DFT results

| compound | symmetry | functional | mean nearest-neighbour (NN) distance of bismuth for a coordination number of 4 [Å] |
|---|---|---|---|
| Au3Sn3BiSb2 (gold tin bismuth antimonide) | P1, no. 1 | r²SCAN | 2.971 |
| Rb2Mg2BiAs (rubidium magnesium bismuth arsenide) | Imma, no. 74 | HSE06 | 2.994 |